Relaxed structures from a DFT study of interstitial Cu in InAlP2 (P-4m2)

They can include metastable forms and reference structures, such as a clean host or a free molecule. Learned potentials proposed many of the starting structures, and made any amorphous part.

A periodic cell (Al12CuIn12P24, charge +1), relaxed in r2SCAN:
49
Lattice="-4.0164 -8.0328 -5.6938 4.0164 -8.0328 5.6938 -8.0328 4.0164 5.6938" pbc="T T T"
Cu -4 -8.009 -2.857
Al -6.054 -5.985 -2.87
P -2.022 -12.042 -1.572
P -6.039 -8.017 -1.565
P -1.985 -8.014 -1.557
P -6.016 -3.999 -1.566
P -2.016 -3.99 -1.573
In -8.063 -8.024 0.034
In -8.017 -3.997 -0.019
In -4.012 -3.994 -0.018
In -4.014 -8.013 0.055
P 0 -14.028 1.523
P -4.015 -10.046 1.539
P -0.006 -10.05 1.545
P -8.026 -5.994 1.536
P -4.022 -5.985 1.546
P -0.005 -5.986 1.543
P -8.024 -1.994 1.529
P -4.026 -1.989 1.525
P -0.009 -2.004 1.522
Al -6.02 -10.031 2.832
Al -2.014 -10.028 2.838
Al -10.024 -6.028 2.827
Al -6.027 -6.011 2.841
Al -2.015 -6.007 2.835
Al -10.016 -1.97 2.823
Al -6.024 -2 2.828
Al -2.04 -2.017 2.828
P -5.997 -12.039 4.119
P -6.003 -8.025 4.12
P -2.012 -8.016 4.115
P 1.979 -8.018 4.107
P -6.034 -4.002 4.127
P -2.011 -4.005 4.13
P -5.995 0.017 4.112
In -8.024 -7.982 5.626
In -8.021 -0.02 5.624
In -4.004 -8.017 5.68
In -0.015 -8.018 5.67
In -7.987 -4.002 5.731
In -4.017 -4.011 5.67
In -0.006 -4.006 5.675
P -4.011 -6.012 7.225
P -0.006 -6.013 7.213
P -4.009 -2.014 7.233
Al -6.016 -6.009 8.51
Al -2.004 -6.007 8.513
Al -6.021 -1.993 8.516
In -4.022 -4 11.289

A periodic cell (Al12CuIn12P24, charge -1), relaxed in r2SCAN with forces of up to 0.10 eV/Å left:
49
Lattice="-4.0164 -8.0328 -5.6938 4.0164 -8.0328 5.6938 -8.0328 4.0164 5.6938" pbc="T T T"
Cu -2.74 -8.022 -3.818
Al -6.048 -5.955 -2.798
P -1.98 -12.076 -1.571
P -5.965 -8.034 -1.583
P -2.041 -3.992 -1.551
P -1.958 -8.024 -1.548
P -6.228 -4.014 -1.417
In -3.982 -12.062 -0.009
In -7.948 -8.031 -0.024
In -3.961 -8.024 -0.002
In -4.109 -4.012 -0.035
In -8.555 -4.011 0.362
P -0.033 -10.092 1.536
P -3.984 -10.045 1.524
P -3.944 -6.013 1.544
P 0.029 -5.995 1.494
P -3.96 -2.014 1.55
P 0.033 -1.983 1.534
P -0.028 -14.067 1.581
P -7.861 -6.127 1.592
P -7.871 -1.905 1.6
Al -6 -10.036 2.78
Al -9.885 -6.065 2.814
Al -1.948 -6.016 2.82
Al -1.959 -2.021 2.824
Al -9.911 -1.948 2.813
Al -2.022 -10.118 2.891
Al -5.903 -6.064 2.875
Al -5.914 -1.973 2.886
P -6.04 -12.057 3.964
P 1.898 -8.032 4.041
P -1.981 -8.037 4.095
P -5.971 -4.024 4.137
P -1.971 -4.021 4.137
P -5.968 -8.078 4.151
P -5.966 0.036 4.16
In -8.021 0.038 5.642
In -7.997 -8.08 5.67
In -3.951 -8.04 5.671
In -0.024 -8.048 5.703
In -7.977 -4.039 5.698
In -3.974 -4.024 5.694
P -4.03 -6.037 7.219
P 0.011 -6.039 7.222
P -4.002 -2.006 7.209
Al -6.05 -6.053 8.495
Al -2.007 -6.047 8.476
Al -6.017 -1.989 8.484
In -4.079 -4.005 11.122

A periodic cell (Al12CuIn12P24, charge +2, atomic moments summing to 0.6 μB), relaxed in r2SCAN with forces of up to 0.12 eV/Å left:
49
Lattice="-4.0164 -8.0328 -5.6938 4.0164 -8.0328 5.6938 -8.0328 4.0164 5.6938" pbc="T T T"
Cu -4.005 -8.011 -2.862
Al -6.061 -5.982 -2.868
P -2.037 -12.042 -1.569
P -6.029 -8.019 -1.559
P -6.014 -4.001 -1.56
P -2.022 -3.988 -1.567
P -2.002 -8.012 -1.543
In -8.064 -8.024 0.037
In -8.017 -3.996 -0.015
In -4.017 -3.999 -0.017
In -4.021 -8.016 0.071
P 0.001 -14.036 1.538
P -4.014 -10.055 1.546
P -8.015 -5.996 1.539
P -8.015 -1.991 1.529
P -4.029 -1.989 1.524
P -0.005 -1.998 1.537
P -0.003 -10.054 1.553
P -4.021 -5.983 1.554
P -0.005 -5.977 1.553
Al -6.023 -10.032 2.833
Al -2.016 -10.033 2.839
Al -10.007 -6.025 2.822
Al -6.026 -6.01 2.849
Al -2.02 -6.008 2.839
Al -9.997 -1.966 2.819
Al -6.024 -1.997 2.833
Al -2.05 -2.02 2.826
P -5.988 -12.04 4.119
P -5.998 -8.027 4.123
P -2.011 -8.021 4.113
P 1.969 -8.018 4.106
P -6.036 -3.998 4.129
P -2.02 -4.005 4.132
P -5.984 0.021 4.111
In -8.03 -7.976 5.597
In -8.015 -0.021 5.599
In -4.002 -8.016 5.678
In -0.023 -8.021 5.665
In -7.991 -3.999 5.716
In -4.029 -4.011 5.674
In -0.021 -4.005 5.67
P -4.005 -6.011 7.226
P -0.005 -6.016 7.212
P -4.004 -2.013 7.234
Al -6.004 -6.012 8.502
Al -2.004 -6.006 8.512
Al -6.011 -1.992 8.506
In -4.021 -3.997 11.254

A periodic cell (Al12CuIn12P24, charge -1), relaxed in r2SCAN with forces of up to 0.24 eV/Å left:
49
Lattice="-4.0164 -8.0328 -5.6938 4.0164 -8.0328 5.6938 -8.0328 4.0164 5.6938" pbc="T T T"
Al -6.075 -6.105 -2.902
Al -2.013 -10.09 -2.808
P -6.156 -4.124 -1.656
P -1.894 -4.131 -1.6
P -2.032 -12.087 -1.515
P -1.982 -8.086 -1.53
P -5.99 -8.001 -1.479
In -4.047 -3.079 -0.705
In -0.026 -12.092 0.047
In -8.02 -8.051 0.026
In -3.977 -7.968 0.007
In -8.007 -4.091 0.021
In -12.02 -4.04 0.008
In -0.007 -8.085 0.072
In -0.041 -4.046 0.095
P -4.061 -10.013 1.529
P 0.005 -14.113 1.582
P -0.025 -10.097 1.603
P -8.038 -6.065 1.606
P -4.035 -6.063 1.63
P -0.022 -6.069 1.619
P -8.003 -2.077 1.562
P -0.013 -2.011 1.608
Cu -3.6 -3.937 1.774
P -4.013 -1.795 1.923
Al -10.004 -2.093 2.842
Al -6.036 -10.068 2.871
Al -2.079 -10.091 2.859
Al 2.014 -10.106 2.894
Al -6.027 -6.088 2.902
Al -2.056 -6.099 2.893
Al 2.013 -6.052 2.881
Al -6.084 -2.013 2.996
Al -1.955 -1.972 2.99
P -6.004 -12.092 4.148
P 2.063 -8.059 4.143
P -6.056 -8.085 4.198
P -2.079 -8.082 4.16
P -6.047 -4.074 4.2
P -2.027 -4.056 4.156
P -6.064 0.012 4.243
In -0.008 -8.213 5.592
In -4.038 -8.069 5.743
In -4.02 -4.046 5.732
In -0.02 -4.056 5.751
P -0.029 -6.142 7.174
P -4.015 -6.054 7.269
P -4.026 -2.025 7.266
Al -1.995 -6.071 8.547

A periodic cell (Al12CuIn12P24, charge +1), relaxed in r2SCAN with forces of up to 0.17 eV/Å left:
49
Lattice="-4.0164 -8.0328 -5.6938 4.0164 -8.0328 5.6938 -8.0328 4.0164 5.6938" pbc="T T T"
Al -6.089 -5.991 -2.857
Al -1.993 -10.068 -2.827
Cu -4.013 -7.457 -2.4
P -2.012 -12.067 -1.535
P -6.06 -8.065 -1.549
P -1.963 -8.059 -1.517
P -6.019 -4.03 -1.532
P -1.99 -4.015 -1.528
In -4.005 -4.05 0.009
In -8.023 -4.032 0.017
In -8.059 -8.035 0.077
In 0.051 -7.996 0.089
In -4.015 -8.085 0.171
P 0.006 -14.035 1.52
P -4.02 -10.117 1.604
P -0.002 -10.034 1.589
P -8.021 -6.023 1.584
P -4.016 -6.021 1.6
P 0.001 -5.99 1.598
P -8 -2.019 1.552
P -4.021 -2.038 1.554
P 0.008 -1.996 1.575
Al -9.967 -1.969 2.848
Al -2.024 -2.05 2.845
Al -6.036 -10.068 2.883
Al -2.006 -10.057 2.883
Al -6.025 -6.036 2.889
Al -2.006 -6.032 2.886
Al 2.017 -6.041 2.875
Al -6.01 -2.029 2.869
P 2.001 -8.051 4.149
P -6.007 -12.077 4.157
P -6.007 -8.053 4.16
P -2.008 -8.047 4.152
P -6.031 -4.026 4.172
P -2.016 -4.028 4.164
P -5.996 -0.018 4.157
In -0.002 -8.071 5.7
In -4 -8.034 5.714
In -8.024 -7.95 5.671
In -0.007 -4.051 5.696
In -4.014 -4.032 5.719
In -8.007 0.004 5.706
P -0.024 -6.055 7.235
P -4.012 -6.036 7.267
P -4.013 -2.029 7.274
Al -6.011 -6.036 8.557
Al -2.008 -6.046 8.556
In -4.012 -4.027 11.359

A periodic cell (Al24CuIn24P48, charge +1), relaxed in r2SCAN:
97
Lattice="0 8.0328 11.3876 8.0328 -12.0491 0 8.0328 12.0491 0" pbc="T T T"
In 4.022 -4.021 0.001
In 8.032 -4.012 0.003
In 12.041 -4.021 0.001
In 4.025 0.002 0.001
In 8.031 0 0.003
In 12.037 0.003 0.002
In 8.032 4.015 0.002
P 8.03 -10.027 1.543
P 4.023 -2.009 1.543
P 12.037 -2.009 1.543
P 4.024 2.012 1.543
P 12.036 2.013 1.543
P 4.014 6.024 1.549
P 12.046 6.024 1.549
P 8.03 10.034 1.545
P 8.03 -6.03 1.55
P 8.031 -2.006 1.553
P 8.031 2.008 1.551
P 8.03 6.029 1.553
Al 6.018 -6.022 2.843
Al 10.04 -6.023 2.843
Al 6.024 -2.013 2.848
Al 10.035 -2.013 2.849
Al 2.038 2.042 2.846
Al 6.025 2.016 2.848
Al 10.033 2.015 2.849
Al 14.02 2.042 2.845
Al 6.018 6.023 2.845
Al 10.04 6.023 2.845
Al 5.987 10.012 2.847
Al 10.07 10.011 2.847
Cu 8.043 12.057 2.854
P 6.024 -4.019 4.14
P 10.039 -4.019 4.14
P 2.023 0.001 4.15
P 6.023 0.001 4.135
P 10.041 0.001 4.135
P 14.043 0.003 4.147
P 2.009 4.026 4.149
P 6.026 4.02 4.141
P 10.038 4.019 4.142
P 14.054 4.026 4.148
P 6.023 8.026 4.147
P 10.041 8.025 4.148
In 8.031 -8.02 5.692
In 8.031 -4.012 5.69
In 4.068 0.001 5.736
In 8.032 0.003 5.692
In 11.999 0.002 5.733
In 4.023 4.023 5.692
In 8.032 4.014 5.695
In 12.041 4.022 5.692
In 4.01 8.03 5.692
In 8.031 8.023 5.694
In 12.053 8.029 5.692
In 8.032 12.053 5.779
P 8.03 -6.019 7.243
P 8.03 -2.006 7.24
P 4.016 2.019 7.245
P 8.031 2.005 7.242
P 12.046 2.017 7.245
P 4.019 6.026 7.242
P 8.029 6.02 7.244
P 12.042 6.025 7.242
P 4.019 10.034 7.246
P 12.042 10.032 7.247
P 8.03 10.02 7.257
P 8.03 14.085 7.258
Al 6.022 -2.006 8.533
Al 10.037 -2.006 8.532
Al 6.025 2.016 8.54
Al 10.034 2.015 8.54
Al 2.009 6.022 8.528
Al 6.023 6.023 8.542
Al 10.034 6.023 8.541
Al 14.05 6.022 8.528
Al 6.015 14.059 8.546
Al 10.044 14.059 8.545
Al 6.019 10.04 8.552
Al 10.039 10.04 8.552
P 6.013 0 9.825
P 10.052 -0.001 9.826
P 2.017 4.022 9.833
P 6.026 4.017 9.839
P 10.038 4.017 9.839
P 14.048 4.022 9.833
P 2.031 8.031 9.821
P 6.026 8.031 9.837
P 10.037 8.03 9.837
P 14.031 8.032 9.822
P 6.026 12.053 9.836
P 10.038 12.052 9.835
In 8.031 -4.014 11.301
In 8.032 0.047 11.34
In 8.033 16.023 11.349
In 4.02 12.056 11.386
In 12.044 12.056 11.385

A periodic cell (Al24CuIn24P48, charge -1), relaxed in r2SCAN:
97
Lattice="0 8.0328 11.3876 8.0328 -12.0491 0 8.0328 12.0491 0" pbc="T T T"
In 8.031 -4.008 0.022
In 12.048 -3.983 0.023
In 11.972 0.013 0.033
In 8.032 4.033 0.015
In 12.048 4.012 0.012
In 4.067 4.08 0
In 3.459 0.01 0.424
P 8.071 2.007 1.541
P 8.01 -10.039 1.555
P 8.032 -6.03 1.558
P 4.143 -2.132 1.601
P 8.069 -1.987 1.552
P 12.049 -1.988 1.577
P 12.045 2.016 1.572
P 4.149 2.154 1.602
P 12.04 6.003 1.571
P 4.011 6.068 1.573
P 8.034 6.054 1.555
P 8.013 10.066 1.558
Cu 1.248 0.011 1.91
Al 2.115 2.069 2.828
Al 10.148 10.001 2.836
Al 6.022 -6.025 2.86
Al 10.035 -6.001 2.867
Al 6.101 -2.037 2.879
Al 10.048 -1.988 2.869
Al 10.042 2.015 2.865
Al 14.058 2.021 2.854
Al 6.109 2.061 2.875
Al 10.033 6.024 2.868
Al 6.028 6.051 2.861
Al 6.03 10.049 2.863
P 6.041 0.014 4.132
P 6.05 -4.034 4.184
P 10.04 -3.998 4.165
P 1.985 0.009 4.187
P 10.052 0.016 4.167
P 14.098 0.014 4.157
P 1.999 4.045 4.166
P 10.024 4.022 4.166
P 14.046 4.02 4.153
P 6.061 4.054 4.177
P 6.021 8.049 4.163
P 10.023 8.022 4.174
In 8.046 -4.02 5.736
In 4.036 0.019 5.689
In 8.03 0.025 5.698
In 12.085 0.02 5.695
In 4.032 4.03 5.69
In 12.039 4.026 5.703
In 16.047 4.02 5.7
In 4.017 8.041 5.72
In 8.019 8.042 5.729
In 12.049 8.029 5.698
In 8.036 4.061 5.757
In 8.045 12.044 5.775
P 8.005 -1.983 7.242
P 4.027 2.023 7.244
P 4.029 6.018 7.242
P 4.028 10.068 7.236
P 12.013 10.053 7.228
P 8.01 -6.037 7.261
P 8.046 2.019 7.26
P 12.053 2.022 7.255
P 12.008 6.027 7.254
P 8.001 6.058 7.307
P 7.986 10.025 7.304
P 8.031 14.086 7.274
Al 5.984 -1.975 8.516
Al 10.043 -1.979 8.488
Al 6.034 2.021 8.544
Al 2.016 6.015 8.497
Al 14.018 6.01 8.527
Al 10.05 14.07 8.549
Al 10.05 2.014 8.56
Al 10.013 6.044 8.576
Al 5.984 6.11 8.622
Al 5.98 9.97 8.62
Al 10.012 10.045 8.555
Al 6.026 14.075 8.554
P 2 8.044 9.684
P 6.026 0.009 9.845
P 10.072 0.001 9.845
P 2.039 4.03 9.842
P 6.045 4.029 9.826
P 13.916 8.044 9.777
P 6.046 12.056 9.822
P 10.042 12.06 9.843
P 10.043 4.023 9.855
P 14.057 4.031 9.86
P 9.975 8.048 9.868
P 5.755 8.041 9.994
In 7.961 -3.999 11.141
In 8.055 -0.001 11.381
In 4.063 3.976 11.386
In 7.884 8.042 11.354
In 8.059 16.094 11.384

A periodic cell (Al12CuIn12P24, charge +1), relaxed in r2SCAN:
49
Lattice="-4.0164 -8.0328 -5.6938 4.0164 -8.0328 5.6938 -8.0328 4.0164 5.6938" pbc="T T T"
Al -6.025 -6.046 -2.85
Al -2.013 -10.061 -2.846
Al -1.999 -6.057 -2.802
P -2.036 -12.069 -1.559
P -6.008 -8.048 -1.562
P -5.982 -4.039 -1.566
P -2.007 -8.066 -1.543
P -2.003 -4.041 -1.54
In -0.069 -12.006 0.006
In -4.016 -8.048 0.005
In -0.005 -8.045 0.01
In -7.95 -4.106 0.009
In -4.001 -4.051 0.022
In -0.06 -0.091 -0.002
P 0.033 -14.083 1.527
P -8.047 -2.029 1.532
P -4.015 -2.029 1.55
P -4.008 -10.053 1.554
P -0.002 -10.041 1.573
P -8.026 -6.081 1.573
P -4.02 -6.057 1.573
P -0.001 -6.047 1.561
P -0.003 -2.055 1.563
Al -6.019 -10.049 2.817
Al 2.004 -10.069 2.862
Al -2.013 -10.05 2.857
Al -6.019 -6.044 2.87
Al -2.006 -6.031 2.852
Al -6.005 -2.024 2.852
Al -2.013 -2.029 2.852
P -1.988 -8.041 4.141
P 1.985 -8.049 4.134
P -6.036 -4.03 4.147
P -2.016 -4.03 4.149
P -6.027 -0.015 4.143
P -6.013 -12.023 4.182
P -6.018 -8.086 4.194
In -3.944 -7.979 5.717
In -0.001 -8.046 5.713
In -4.021 -4.019 5.692
In -0.018 -4.026 5.7
In -8.028 -0.04 5.698
In -4.004 -0.031 5.675
Cu -6.027 -10.065 5.777
P -4.017 -2.019 7.246
P -4.011 -6.002 7.28
P 0.001 -6.029 7.254
Al -6.024 -2.024 8.537
Al -1.994 -6.035 8.561

A periodic cell (Al12CuIn12P24, charge +1), relaxed in r2SCAN with forces of up to 0.11 eV/Å left:
49
Lattice="-4.0164 -8.0328 -5.6938 4.0164 -8.0328 5.6938 -8.0328 4.0164 5.6938" pbc="T T T"
Al -2.001 -10.036 -2.827
Al -6.016 -6.041 -2.776
P -2.004 -4.015 -1.551
P -1.998 -12.083 -1.52
P -6.018 -8.055 -1.536
P -2.016 -8.032 -1.545
P -6.008 -4.025 -1.529
In -8.028 -8.034 0.013
In -4.013 -8.03 0.018
In 0.001 -8.021 0.001
In -11.98 -4.08 0.008
In -8.016 -4.032 0.026
In -3.997 -4.037 0.016
Cu -2.027 -13.89 0.103
P -0.018 -14.067 1.546
P -4.014 -10.029 1.579
P 0.007 -10.01 1.583
P -8.032 -6.039 1.577
P -4.012 -6.033 1.567
P 0.003 -6.022 1.555
P -8.028 -2.013 1.555
P -4.016 -2.035 1.57
P 0.007 -2.038 1.575
Al -2.001 -6.038 2.847
Al -2.005 -10.06 2.865
Al -6.026 -10.042 2.863
Al -6.017 -6.021 2.857
Al -10.02 -2.007 2.856
Al -6.026 -2.017 2.859
Al -2.008 -2.016 2.854
P -5.987 -12.057 4.135
P -5.998 -8.032 4.142
P -2.015 -8.044 4.139
P -6.028 -4.02 4.149
P -2.031 -4.03 4.133
P -6.006 -0.004 4.138
P 2.021 -8.008 4.174
In -0.041 -8.106 5.697
In -7.948 -7.962 5.716
In -4.005 -8.035 5.712
In -4.028 -4.015 5.7
In -0.077 -3.947 5.702
In -8.018 -0.009 5.685
P 0.04 -6.039 7.231
P -4.002 -6.018 7.252
P -4.002 -2.01 7.251
Al -2.003 -6.032 8.548
Al -6.015 -2.014 8.51
Al -6.003 -6.025 8.552

A periodic cell (Al12CuIn12P24, charge -1), relaxed in r2SCAN:
49
Lattice="-4.0164 -8.0328 -5.6938 4.0164 -8.0328 5.6938 -8.0328 4.0164 5.6938" pbc="T T T"
Al -6.052 -6.078 -2.831
Al -2.154 -6.076 -2.711
P -1.825 -8.239 -1.601
P -6.086 -8.117 -1.576
P -2.004 -12.147 -1.549
P -6.022 -4.071 -1.468
P -2.007 -4.01 -1.493
In -4.052 -6.804 -0.774
In -4.004 -12.068 0.045
Cu -3.107 -9.049 -0.008
In -0.004 -4.048 0.034
In -8.046 -4.028 0.055
In -4.004 -3.931 0.113
P -0.04 -14.105 1.53
P -7.989 -6.103 1.528
P -3.984 -10.116 1.645
P 0.011 -10.125 1.61
P -0.001 -6.081 1.571
P -4.028 -1.955 1.627
P 0.019 -2.047 1.576
P -3.999 -5.981 1.674
P -8.11 -2.044 1.651
Al -9.98 -6.177 2.81
Al -6.021 -10.065 2.854
Al -2.006 -10.128 2.919
Al -6.009 -6.054 2.875
Al -1.998 -6.083 2.888
Al 2.014 -6.102 2.858
Al -1.992 -2.06 2.865
Al -6.061 -2.024 2.89
P -6.019 -12.076 4.154
P -6.011 -8.071 4.16
P -2.004 -8.095 4.184
P 2.001 -8.084 4.161
P -1.964 -4.064 4.152
P -5.996 -4.044 4.17
P -6.042 -0.022 4.18
In -8.027 -8.086 5.694
In -4.014 -8.104 5.743
In 0.002 -8.034 5.728
In -3.97 -4.062 5.69
In -4 -0.078 5.691
In -8.028 3.974 5.698
In -7.961 -4.104 5.764
P -4.015 -6.06 7.255
P -0.023 -6.038 7.268
P -4.012 -2.065 7.259
Al -6 -6.066 8.573
Al -2.02 -6.056 8.563

A periodic cell (Al12CuIn12P24, charge +1), relaxed in HSE06:
49
Lattice="-4.0164 -8.0328 -5.6938 4.0164 -8.0328 5.6938 -8.0328 4.0164 5.6938" pbc="T T T"
Cu -4.002 -8.01 -2.859
Al -6.056 -5.979 -2.866
P -2.02 -12.043 -1.569
P -6.044 -8.018 -1.563
P -1.981 -8.015 -1.553
P -6.026 -3.996 -1.558
P -2.015 -3.994 -1.567
In -8.028 -3.998 -0.013
In -4.018 -3.997 -0.016
In -4.015 -8.015 0.058
P -0.002 -14.024 1.517
P -4.013 -10.044 1.537
P -0.003 -10.04 1.536
P -8.021 -6.003 1.533
P -4.017 -5.988 1.542
P -0.007 -5.991 1.538
P -8.022 -1.989 1.523
P -4.027 -1.991 1.521
P -0.005 -2.011 1.519
Al -6.021 -10.029 2.827
Al -2.01 -10.028 2.837
Al -10.016 -6.032 2.829
Al -6.022 -6.01 2.841
Al -2.013 -6.01 2.84
Al -10.01 -1.968 2.822
Al -6.023 -1.998 2.829
Al -2.042 -2.022 2.827
P -6.003 -12.037 4.116
P -6.01 -8.025 4.121
P -2.008 -8.02 4.122
P 1.986 -8.021 4.107
P -6.026 -4.001 4.129
P -2.014 -4.007 4.133
P -6.002 0.018 4.114
In -8.026 -7.976 5.628
In -8.021 -0.025 5.628
In -4.007 -8.013 5.678
In -0.006 -8.019 5.672
In -7.981 -3.999 5.726
In -4.017 -4.008 5.678
In -0.007 -4.004 5.674
In -4.051 0.01 5.723
P -4.014 -6.01 7.224
P -0.004 -6.011 7.209
P -4.014 -2.006 7.231
Al -6.018 -6.014 8.512
Al -2.003 -6.007 8.512
Al -6.024 -1.994 8.518
In -4.018 -4.002 11.288

A periodic cell (Al12CuIn12P24, charge -1), relaxed in HSE06 with forces of up to 0.14 eV/Å left:
49
Lattice="-4.0164 -8.0328 -5.6938 4.0164 -8.0328 5.6938 -8.0328 4.0164 5.6938" pbc="T T T"
Cu -2.755 -8.022 -3.799
Al -6.031 -5.935 -2.797
P -1.991 -12.079 -1.562
P -5.958 -8.02 -1.591
P -1.952 -8.023 -1.528
P -2.043 -3.987 -1.543
P -6.267 -4.024 -1.392
In -4.126 -4.015 -0.057
In -3.989 -12.055 -0.005
In -7.935 -8.031 -0.024
In -3.968 -8.021 -0.002
In -8.585 -4.012 0.381
P -0.034 -10.078 1.522
P -3.967 -10.041 1.527
P -3.945 -6.004 1.53
P 0.025 -5.993 1.496
P -3.958 -2.032 1.537
P 0.03 -1.994 1.522
P -0.028 -14.061 1.558
P -7.858 -6.125 1.595
P -7.873 -1.909 1.6
Al -5.994 -10.04 2.774
Al -9.887 -6.064 2.818
Al -1.956 -6.018 2.824
Al -1.96 -2.014 2.821
Al -9.914 -1.948 2.819
Al -2.011 -10.145 2.903
Al -5.897 -6.069 2.878
Al -5.91 -1.962 2.881
P -6.03 -12.064 3.958
P -1.972 -8.052 4.086
P 1.886 -8.036 4.059
P -5.964 -4.018 4.129
P -1.972 -4.016 4.133
P -5.962 -8.085 4.158
P -5.956 0.043 4.17
In -8.019 0.032 5.635
In -7.999 -8.07 5.663
In -3.939 -8.043 5.668
In -0.034 -8.05 5.712
In -7.961 -4.03 5.695
In -3.974 -4.027 5.691
P -4.035 -6.04 7.211
P 0.027 -6.031 7.224
P -4.004 -2.008 7.205
Al -6.055 -6.05 8.494
Al -2.004 -6.051 8.463
Al -6.018 -1.996 8.49
In -4.072 -4.008 11.122

A periodic cell (Al12CuIn12P24, net moment 1 μB), relaxed in HSE06:
49
Lattice="-4.0164 -8.0328 -5.6938 4.0164 -8.0328 5.6938 -8.0328 4.0164 5.6938" pbc="T T T"
Cu -3.981 -8.046 -2.877
Al -6.007 -6.005 -2.876
P -1.97 -12.056 -1.593
P -6.008 -8.033 -1.562
P -1.94 -8.029 -1.572
P -5.981 -4.014 -1.568
P -1.982 -4.014 -1.592
In -3.964 -12.058 -0.034
In -3.968 -8.029 0.039
In -7.988 -4.021 -0.026
In -3.969 -4.01 -0.027
P 0.034 -14.038 1.502
P -3.968 -10.062 1.523
P 0.035 -10.046 1.526
P -7.979 -6.019 1.527
P -3.966 -6.003 1.532
P 0.038 -6.024 1.527
P -7.984 -2.009 1.511
P -3.977 -2.006 1.517
P 0.04 -2.038 1.5
Al -5.98 -10.043 2.815
Al -1.965 -10.044 2.828
Al -9.975 -6.044 2.815
Al -5.98 -6.026 2.826
Al -1.96 -6.025 2.829
Al -9.977 -1.991 2.81
Al -5.985 -2.013 2.813
Al -1.984 -2.031 2.817
P -5.965 -12.055 4.104
P -5.973 -8.038 4.106
P -1.967 -8.035 4.117
P 2.029 -8.039 4.095
P -5.971 -4.016 4.112
P -1.959 -4.022 4.124
P -5.986 -0.003 4.096
In -7.989 -7.977 5.623
In -7.997 -0.066 5.62
In -3.973 -8.034 5.666
In 0.04 -8.037 5.663
In -7.933 -4.019 5.7
In -3.968 -4.015 5.665
In -4.036 0.001 5.703
P -3.978 -6.024 7.208
P 0.036 -6.029 7.203
P -3.974 -2.015 7.221
Al -5.987 -6.029 8.501
Al -1.969 -6.027 8.499
Al -5.985 -2.01 8.505
In -3.979 -4.021 11.288

A periodic cell (Al12CuIn12P24, charge +2, net moment 1 μB), relaxed in HSE06:
49
Lattice="-4.0164 -8.0328 -5.6938 4.0164 -8.0328 5.6938 -8.0328 4.0164 5.6938" pbc="T T T"
Cu -4.008 -8.013 -2.864
Al -6.077 -5.978 -2.86
P -2.037 -12.045 -1.566
P -6.035 -8.018 -1.553
P -6.02 -3.999 -1.555
P -2.031 -3.99 -1.564
P -2.002 -8.014 -1.538
In -8.021 -3.996 -0.008
In -4.026 -4 -0.007
In -4.027 -8.016 0.083
P -0.002 -14.03 1.544
P -4.014 -10.051 1.54
P -8.014 -5.999 1.532
P -4.021 -5.985 1.547
P -8.012 -1.99 1.523
P -4.029 -1.989 1.517
P -0.007 -2.005 1.544
P -0.007 -10.049 1.557
P -0.009 -5.982 1.554
Al -6.021 -10.03 2.827
Al -2.025 -10.031 2.847
Al -9.995 -6.031 2.826
Al -6.023 -6.008 2.844
Al -2.028 -6.008 2.846
Al -9.985 -1.964 2.821
Al -6.02 -2 2.83
Al -2.064 -2.024 2.835
P -5.985 -12.039 4.113
P -5.996 -8.026 4.117
P -2.008 -8.019 4.12
P 1.967 -8.021 4.106
P -6.019 -4 4.129
P -2.014 -4.006 4.137
P -5.986 0.019 4.109
In -8.022 -7.964 5.583
In -8.015 -0.034 5.583
In -4.003 -8.014 5.68
In -0.021 -8.02 5.674
In -7.977 -4 5.702
In -4.018 -4.007 5.682
In -0.019 -4.003 5.679
In -4.053 0.01 5.732
P -4.006 -6.011 7.219
P -0.007 -6.013 7.204
P -4.006 -2.006 7.229
Al -5.999 -6.016 8.503
Al -2.003 -6.008 8.507
Al -6.008 -1.993 8.508
In -4.015 -3.998 11.235

A periodic cell (Al12CuIn12P24, charge +1), relaxed in DD-RSH-CAM:
49
Lattice="-4.0164 -8.0328 -5.6938 4.0164 -8.0328 5.6938 -8.0328 4.0164 5.6938" pbc="T T T"
Cu -4.002 -8.01 -2.859
Al -6.057 -5.979 -2.866
P -2.02 -12.043 -1.575
P -6.053 -8.018 -1.562
P -1.973 -8.015 -1.553
P -6.026 -3.995 -1.564
P -2.015 -3.994 -1.574
In -8.028 -3.998 -0.013
In -4.017 -3.998 -0.017
In -4.015 -8.015 0.061
P -0.003 -14.015 1.516
P -4.013 -10.046 1.544
P -0.003 -10.039 1.543
P -8.021 -6.002 1.539
P -4.018 -5.987 1.549
P -0.007 -5.992 1.545
P -8.021 -1.988 1.528
P -4.028 -1.992 1.526
P -0.005 -2.019 1.518
Al -6.022 -10.029 2.828
Al -2.01 -10.027 2.838
Al -10.016 -6.033 2.829
Al -6.022 -6.01 2.842
Al -2.013 -6.01 2.84
Al -10.009 -1.967 2.822
Al -6.023 -1.999 2.83
Al -2.043 -2.023 2.827
P -6.003 -12.037 4.109
P -6.009 -8.024 4.114
P -2.008 -8.02 4.117
P 1.986 -8.021 4.1
P -6.025 -4.001 4.123
P -2.014 -4.007 4.127
P -6.003 0.018 4.107
In -8.026 -7.971 5.626
In -8.021 -0.029 5.626
In -4.007 -8.012 5.677
In -0.006 -8.019 5.671
In -7.977 -3.999 5.728
In -4.016 -4.008 5.678
In -0.006 -4.004 5.674
In -4.055 0.009 5.725
P -4.013 -6.01 7.229
P -0.006 -6.011 7.215
P -4.015 -2.007 7.237
Al -6.017 -6.014 8.512
Al -2.004 -6.007 8.512
Al -6.024 -1.994 8.518
In -4.018 -4.002 11.287
